Computed values

According to r2SCAN, the point defect H_i in MgTi3N4 in Pm-3m, cubic has a binding energy of a single interstitial H atom of -1.80 eV, a partial atomic volume of a single added H atom of 4.2 Å³ and a net cell magnetic moment change ΔM for one added H atom of 0.00 Bohr magnetons.
At the r2SCAN level, the point defect H_i in TiNb2B6 in P6/mmm, hexagonal shows a binding energy of a single interstitial H atom of -2.22 eV, a partial atomic volume of a single added H atom of 2.5 Å³ and a net cell magnetic moment change ΔM for one added H atom of 0.00 Bohr magnetons.
According to r2SCAN, the point defect H_i in Zn5InTe6 in R3m, rhombohedral has a binding energy of a single interstitial H atom of -0.71 eV, a partial atomic volume of a single added H atom of 17.1 Å³ and a net cell magnetic moment change ΔM for one added H atom of 0.00 Bohr magnetons.
At the r2SCAN level, interstitial H in K3Pd8Hg in P3m1 shows a binding energy of a single interstitial H atom of 0.61 eV, a partial atomic volume of a single added H atom of 8.3 Å³ and a net cell magnetic moment change ΔM for one added H atom of 0.00 Bohr magnetons.
According to r2SCAN, interstitial H in HfTi2B6 in R-3m has a binding energy of a single interstitial H atom of -1.59 eV, a partial atomic volume of a single added H atom of 2.0 Å³ and a net cell magnetic moment change ΔM for one added H atom of 0.00 Bohr magnetons.
At the r2SCAN level, the point defect H_i in La7Pd3 in P6_3mc, hexagonal shows a binding energy of a single interstitial H atom of 0.85 eV, a partial atomic volume of a single added H atom of 6.1 Å³ and a net cell magnetic moment change ΔM for one added H atom of 0.00 Bohr magnetons.
At the r2SCAN level, the point defect H_i in Sr3La3Sc3Ge2SiO18 in P3, trigonal shows a binding energy of a single interstitial H atom of -3.04 eV and a partial atomic volume of a single added H atom of 5.5 Å³.
At the BEEF-vdW level, the point defect H_i in Ba6Mg19In4 in F-43m, cubic shows a binding energy of a single interstitial H atom of 0.81 eV, a partial atomic volume of a single added H atom of -12.2 Å³ and a net cell magnetic moment change ΔM for one added H atom of 0.00 Bohr magnetons.
At the r2SCAN level, the point defect H_i in Co2Rh in C2/m, monoclinic shows a binding energy of a single interstitial H atom of -0.22 eV, a partial atomic volume of a single added H atom of 2.0 Å³, a net cell magnetic moment change ΔM for one added H atom of -0.44 Bohr magnetons and a decrease in total magnetic moment on adding one H atom of 0.44 Bohr magnetons.
At the r2SCAN level, interstitial H in In3SbTe2 in P-3m1 shows a binding energy of a single interstitial H atom of -0.75 eV, a partial atomic volume of a single added H atom of 10.9 Å³ and a net cell magnetic moment change ΔM for one added H atom of 0.00 Bohr magnetons.
At the r2SCAN+rVV10 level, the point defect H_i in K3BiTe3 in P2_13, cubic shows a binding energy of a single interstitial H atom of -0.91 eV, a partial atomic volume of a single added H atom of 7.8 Å³ and a net cell magnetic moment change ΔM for one added H atom of 1 Bohr magnetons.
At the r2SCAN level, the point defect H_i in Dy2NiGe6 in Cmce, orthorhombic (remark: 4f moments left out) shows a binding energy of a single interstitial H atom of -0.45 eV, a partial atomic volume of a single added H atom of 1.3 Å³ and a net cell magnetic moment change ΔM for one added H atom of 0.00 Bohr magnetons.
At the r2SCAN level, the point defect H_i in HP-clinoenstatite MgSiO3 shows a binding energy of a single interstitial H atom of -3.02 eV, a partial atomic volume of a single added H atom of 3.3 Å³ and a net cell magnetic moment change ΔM for one added H atom of 1 Bohr magnetons.
At the r2SCAN level, the point defect H_i in Hf2Ti2C3 in C2/m, monoclinic shows a binding energy of a single interstitial H atom of 0.70 eV, a partial atomic volume of a single added H atom of 0.0 Å³ and a net cell magnetic moment change ΔM for one added H atom of 0.00 Bohr magnetons.
According to PBEsol, interstitial H in Ru2Ga5Ge in Pnnm has a binding energy of a single interstitial H atom of -0.01 eV, a partial atomic volume of a single added H atom of -0.7 Å³ and a net cell magnetic moment change ΔM for one added H atom of 0.00 Bohr magnetons.
At the r2SCAN level, the point defect H_i in Ru3Zn2Si in P-3m1, trigonal shows a binding energy of a single interstitial H atom of -0.48 eV, a partial atomic volume of a single added H atom of 3.2 Å³ and a net cell magnetic moment change ΔM for one added H atom of -0.88 Bohr magnetons.